First-principles data

Compound  Space group  Case  Method  Remark  Result
reaction Ru(PhEt)* + O* → Ru(cyclo[C(CH2CH2)CHCHCHCHCH])* + OH* on Ru(10-15)  -  PhEt: ethylbenzene  harmonic transition-state theory on rev-vdW-DF2  this method missed its lab check on barriers; an adsorbate's ring lies on the surface, and has nearly left its metal  base-10 logarithm of the per-site forward rate constant in s⁻¹ at 200 °C and unit coverages -5.8; base-10 logarithm of the per-site forward rate constant in s⁻¹ at 300 °C and unit coverages -2.6; base-10 logarithm of the per-site forward rate constant in s⁻¹ at 400 °C and unit coverages -0.4
amorphous phase of In-Ga-Zn-O with 1:4:1 cation stoichiometry  -  O atom (bonded to 1 In and 2 Ga at 1.83 to 2.24 Å), quenched structure 5, no defects  r2SCAN with semicore states  such values missed their lab check; a learned potential made the glass  ¹⁷O quadrupolar coupling constant C_Q 5.74 MHz
1T-hafnium disulfide  P-3m1  Pb_Hf center  r2SCAN+rVV10  a lower state may be missing  number of unpaired electrons in the 0 charge state 0.0
LiRh3  Imm2  monocrystalline with (111) top facet, current flow in the plane of that facet and normal to [10-1], zero surface specularity  r2SCAN + a Boltzmann size-effect model  not checked against measurements; its bulk resistivity comes from a calculation that missed its lab check  295 K resistivity of a 5 nm-thick film 27.8 μΩ cm; 295 K resistivity of a 10 nm-thick film 22.8 μΩ cm; 295 K resistivity of a 20 nm-thick film 20.2 μΩ cm
zinc blende gallium phosphide  F-43m  (Si_Ga + v_Ga) complex, charge -1, spin 1/2, about C1 symmetry, nucleus: P with 3 Ga at 2.32 to 2.34 Å, 3.6 Å from the atom with the most spin  PBEsol on HSE06 geometries  -  ∫(ρ↑ − ρ↓) dV over the atom's Voronoi cell 0.098 electrons
m-zirconia  -  (La_Zr + Ti_Zr) complex, charge 0, spin 1/2, about C1 symmetry, nucleus: O with 1 Ti at 1.89 Å, 1 Zr at 2.14 Å, 1 O at 2.16 Å and 1 La at 2.50 Å, 2.16 Å from the atom with the most spin  HSE06  a lower, rearranged state exists  ¹⁷O isotropic hyperfine coupling constant -55.6 MHz; ¹⁷O dipolar hyperfine coupling T (A∥ = a_iso + 2T) -52.7 MHz; ¹⁷O quadrupole coupling constant -4.68 MHz; η_EFG 0.75; ∫(ρ↑ − ρ↓) dV over the atom's Voronoi cell 0.323 electrons; s contribution to the site's PAW-sphere spin magnetisation 0.009 electrons
Y-doped wurtzite Al0.67Sc0.33N with Y on 16.7% of cation sites  -  biaxially strained (-3%) (0001) film, single Al24Sc16Y8N48 SQS, coherent polarization reversal through the layered hexagonal phase  r2SCAN  -  ferroelectric polarization Ps along c, half of the total reversal 2P_s 111.9 μC cm⁻²
elementary step AlCl* → Al* + Cl* on the mixed Al/Rh-terminated RhAl(110) surface bearing 7.9 pre-adsorbed P per nm²  -  slab area 1.01 × 10⁻¹⁴ cm² per cell  optB88-vdW//rev-vdW-DF2  the same calculation in rev-vdW-DF2 missed its lab check on clean surfaces' barriers; the surface itself rearranges; the layer rearranges into a lower form than its reference; the layer has a lower arrangement that the search missed; the barrier may be too high, as the path starts above the reactants' lowest state; counts from the reactant's rearranged layer; the top may be too high, as its layer is in a higher form than the reactant's; the search may have missed a lower arrangement of the layer  transition-state energy relative to the adsorbed reactant 1.96 eV
H interstitial near the interfaces of a ZrO2/SiO2/Si(001) gate stack  -  0.7 Å into the amorphous SiO2 from interface 1, the upper (001) face of Si against SiO2, bonded to 2 Si at charge +1, bonded to 1 Zr at charge -1  HSE06  one site in one model; its depth differs with its charge; this method missed its lab check; includes rebonding  mass-weighted displacement ΔQ between charge states +1 and -1 10.2 amu^½ Å
CoSi2  Fm-3m  Ca migration by the vacancy mechanism, on Si's site, paired with a vacancy of Si  RPBE on r2SCAN geometries  not checked against measurements; an upper bound; activation energies built on it missed their lab check  activation energy for migration in three dimensions 3.05 eV
an extra Ir atom in amorphous Nb2O5  -  Fermi level at mid-gap  DD-PBE0 on r2SCAN geometries  not checked against measurements; a learned potential made the glass  thermodynamically stable charge state 3 e
pristine Al(110) after an uptake of 8.9 O atoms nm⁻²  -  recoil ejection of Al from the surface, Al kicked along the outward surface normal, bonded to the surface by 2 Al-Al and 4 Al-O bonds, 0.49 Å beneath the topmost atom, 0.90 nm² supercell, T = 0 K  r2SCAN molecular dynamics  this method missed its lab check on differences between elements' cohesive energies  energy threshold for recoil-induced ejection (E_thr) 14.8 eV; threshold recoil energy / frozen-atom removal energy 1.12
ligand redistribution InF3(g) + GeH4(g) → InHF2(g) + GeH3F(g)  -  -  r2SCAN-D4//ωB97X-D3(BJ)  not checked against measurements  activation enthalpy at 298 K relative to the separated reactants on the singlet surface 4.3 kJ mol⁻¹
amorphous In-Zn mixed oxide with a molar In-to-Zn ratio of 2:1  -  O atom (neighbours Zn at 1.83 Å (which has 3 O), Zn at 1.97 Å (5 O), In at 2.04 Å (4 O); 2.59 Å from the defect) at an O vacancy (charge +2; the missing O was bonded to 1 In and 3 Zn; nearest metals Zn at 1.9 Å, Zn at 2.3 Å, Zn at 2.4 Å, In at 2.5 Å and In at 3.3 Å)  HSE06 ΔSCF on r2SCAN geometries  not checked against measurements; a learned potential made the glass; without the cell's charged background, about 0.2 eV higher per unit of positive charge  core-electron binding energy shift ΔCEBE of O 1s from the O mean in the defect-free film 0.15 eV
SiO2 film on the GaN(1-100) substrate  -  Ga atom (bonded to 3 N at 1.99 to 2.02 Å; 0.0 Å from the defect's centre; 0.6 Å into the GaN from the interface) at a Ga dangling bond (backed by three N) (charge 0; spin moment 1 μB; 0.6 Å into the GaN from the interface) in a stack  HSE06 ΔSCF  atoms' shifts narrowly missed their lab check; one small model of the interface; the mean of any spin-split line  Ga 2p binding energy shift with respect to the same atom without the defect 0.18 eV
tantalum nitride (TaN)  P-6m2  diffusion of interstitial Fe  r2SCAN  -  Bader atomic charge of iron in the transition-state configuration -0.41 e; transition-state iron magnetic moment 1.50 μB; defect relaxation volume in the saddle-point configuration 19.7 Å3; d_min(Fe-N) at the TS 1.86 Å; d_min(Fe-Ta) at the TS 2.25 Å
pristine Mo(110) after an uptake of 3.6 N atoms nm⁻²  -  recoil ejection of MoN from the surface, outward normal recoil on the MoN moiety as a whole, bridging ligands shared with neighbours included, surface coordination 10 Mo-Mo/2 N-Mo, Mo 1.08 Å down from the highest atom, 0.84 nm² surface cell, 0 K, 10.93 eV, one trajectory, ejecta defined as the kicked atoms with ligands still bound, less any that have separated  r2SCAN molecular dynamics  -  height gained by the departing fragment at t = 134.97 fs 3.53 Å; height gained by the departing fragment at t = 199.18 fs 4.01 Å; height gained by the departing fragment at t = 232.86 fs 4.76 Å
α-cristobalite SiO2(101) slab terminated by 2.4 Me3SiO and 2.4 OH groups per nm² of surface  -  S atom (bonded to O of the surface; accepting 2 H bonds from O) of adsorbed atomic S, at a coverage of 0.61/nm²  HSE06 ΔSCF on r2SCAN+rVV10 geometries  its lab check passed, but had no case like this; one of several forms of this termination; at best metastable, as a reacted form is lower; less sure, as electrons probably drifted into a level that the hole pulls down  binding energy Eb of the sulfur 2p3/2 level with respect to the vacuum level of the surface without adsorbates (calibrated to one measured line) 167.81 eV
lone zinc adatom on suspended monolayer 1H-MoTe2 with a molybdenum monovacancy  -  -  HSE06+rVV10 on r2SCAN+rVV10 geometries  not checked against measurements  ΔE‡ for passage through the sheet from the most stable site 2.34 eV
4H-silicon carbide  -  (Al_Si + C_i) complex, 4H polytype, charge -1, on the Si site with 4 C at 1.88 to 1.89 Å and the C site with 4 Si at 1.88 to 1.90 Å, atom: Al with 5 C at 1.95 to 2.12 Å, part of the defect  r2SCAN ΔSCF  such values missed their lab check, which had only other elements  Al 2p core-level binding energy shift relative to substitutional Al on the Si site in charge state -1 0.65 eV; Al 2p BE shift due to initial-state effects, relative to the Al-on-Si defect at q = -1 0.66 eV; Al 2p XPS shift due to final-state effects (referenced to aluminum substituting for silicon in the -1 charge state) -0.01 eV
one Cd atom on free-standing monolayer 1T-PtS2 with two S vacancies, one in each face and as close as they can be  -  -  HSE06+rVV10 on r2SCAN+rVV10 geometries  the same calculation in r2SCAN+rVV10 missed its lab check; the empty opening is metastable  binding energy at the most stable site, relative to the free atom (positive = bound) 1.61 eV; saddle-point energy for permeation relative to the free atom -0.13 eV; relative energy of the deepest site (zero: adatom on pristine sheet) -1.39 eV; transition-state energy of through-layer migration, adatom on the pristine layer as reference 0.09 eV
gas-phase protolysis ScCp2Cl + HI → ScCpClI + CpH  -  -  ωB97M-V//ωB97X-D3(BJ)  -  κ_Eckart (highest TS, 100 °C) 1.4; κ_Eckart (highest TS, 200 °C) 1.3; κ_Eckart (highest TS, 300 °C) 1.2; κ_Eckart (highest TS, 400 °C) 1.1
F/NH-terminated β-Si3N4(0001) (6.0 F/nm², 6.0 NH/nm²)  -  ligand transfer F* + SiCl2(CH3)2 → Cl* + SiFCl(CH3)2, which hands Cl to a top Si atom (originally bonded to 3 N and 1 F), periodic surface cell, 1.50 nm² in area  transition-state theory on rev-vdW-DF2//r2SCAN+rVV10  r2SCAN+rVV10 missed its lab check on barriers  log10 of the rate in s⁻¹ at which a free site reacts over the barrier with the gas at 1 Torr, 150 °C -22.0; log10 of the rate in s⁻¹ at which a free site reacts over the barrier with the gas at 1 Torr, 250 °C -17.8; log10 of the rate in s⁻¹ at which a free site reacts over the barrier with the gas at 1 Torr, 350 °C -14.9; common logarithm of the elementary-step rate constant in s⁻¹ at 150 °C, referenced to the adsorbed state -13.9; common logarithm of the elementary-step rate constant in s⁻¹ at 250 °C, referenced to the adsorbed state -9.1; common logarithm of the elementary-step rate constant in s⁻¹ at 350 °C, referenced to the adsorbed state -5.8
germanium-doped o-Hf0.75Zr0.25O2 (Pbcn), dopant content 6.25% of cation sites  -  σ = 0, single SQS configuration, Hf23Zr7Ge2O64  r2SCAN+rVV10  -  effective coordination number (ECN) of O 2.9; mean O bond length 2.067 Å
gaseous InI3  -  name: indium triiodide  binary-encounter-Bethe (BEB) theory on Hartree-Fock orbitals with an ωB97M-V threshold  this method missed its lab check  σ_max (total electron-impact ionization) 19.0 Å²
OH⁻ attack in water that cleaves the Ge–O bond of Ge(OH)2F-OSiH3 (a molecular model of SiGe oxide)  -  3 extra explicit H2O, [etchant] = 1 M, associative pathway  ωB97M-V/SMD//B3LYP-D4  this method missed its lab check  electronic energy of INT1 (adduct) relative to the isolated reactants -89.4 kJ mol⁻¹; electronic energy of TS2 (H transfer) relative to the separated reactants -74.5 kJ mol⁻¹; INT2 (adduct) electronic energy relative to infinitely separated reactants -82.8 kJ mol⁻¹; ΔEel for separated reactants → TS3 (2 H transferred) -77.4 kJ mol⁻¹; ΔE(IM3, adduct) relative to separated reactants -150.6 kJ mol⁻¹
HF pathway for Si–O cleavage of the SiO_xN_y model cluster Si(OH)3-OSi(NH2)3 in water  -  3 extra explicit H2O, [etchant] = 1 M, associative pathway  LC-ωPBE-D3(BJ)/SMD//B3LYP-D4  this method missed its lab check  free energy of activation ΔG_act (25 °C, max. rise from reactants or any prior minimum) 49.9 kJ mol⁻¹; log10(k_Eyring/s⁻¹) per bond at 25 °C with 1 mol/L etchant 4.0
H-passivated diamond(111) with a single H on each top-layer C  -  band of the torsion of CH3 bonded to N (the higher in wavenumber of 2 such; 3 modes per cell) at the reacting site after the step C-H* + Hf(NMe2)4 → C-Hf(NMe2)3* + HNMe2, computational cell 0.9 nm² in area  rev-vdW-DF2  not checked against measurements; the product may have lower forms  integrated IR absorption intensity per cell, polarised along the surface normal 6.4 km/mol
amorphous phase of In-Ga-Zn-O with 1:3:6 cation stoichiometry  -  Zn atom (bonded to 4 O; 2.98 Å from the defect) (the lower in shift of 2 such) at interstitial H (charge -1; as H on metal; nearest metals In at 1.8 Å, Zn at 1.9 Å, Zn at 2.5 Å, Zn at 3.0 Å and Zn at 3.0 Å)  r2SCAN  not checked against measurements; a learned potential made the glass; usually not the lowest form at this charge; without the cell's charged background, about 0.2 eV higher per unit of positive charge; with the core hole its sign may differ  initial-state chemical shift of the Zn 1s binding energy from its mean in the defect-free film -0.27 eV; ΔEB(Zn 1s, initial state) with respect to the same site in the defect-free cell -0.05 eV
hydroxylated β-Ga2O3 (010) with 5.8 on-top OH/nm² and 5.8 bridging OH/nm²  -  reaction O-H* + SiCl4 → O-SiCl3* + HCl (first ligand exchange), simulation box cross-sectional area: 1.37 nm2  r2SCAN+rVV10  not checked against measurements  energy of reaction ΔEr (reactants and products both separated) -0.72 eV; reaction energy from separated reactants to separated products at the most favorable site found -0.79 eV; net energy change for adsorption plus surface reaction, starting from separated reactants and excluding product desorption -1.14 eV; ΔE_des (gaseous product) 0.42 eV
zinc-blende ZnS  F-43m  P on S's site, net spin 0 μB at charge +1 and 1 μB at charge 0  DD-r2SCAN  -  mass-weighted displacement ΔQ between charge states +1 and 0 10.21 amu^½ Å; largest shift in atomic position between the relaxed +1 and 0 charge states 0.84 Å
NbN  P-6m2  dissolved Ir, rich limits set by the pure elements or spontaneous vacancies, ignoring other compounds  optB86b-vdW on r2SCAN geometries  the same calculation in r2SCAN missed its lab check  Q (V_Nb mechanism, equilibrium, Nb-rich, from the most stable site) 5.73 eV; equilibrium activation energy Q for diffusion via N vacancies in the Nb-rich limit, measured from its lowest-energy site 6.38 eV; equilibrium activation energy Q for diffusion via Nb vacancies in the N-rich limit, measured from its lowest-energy site 3.06 eV; Q (V_N mechanism, equilibrium, N-rich, from the most stable site) 14.39 eV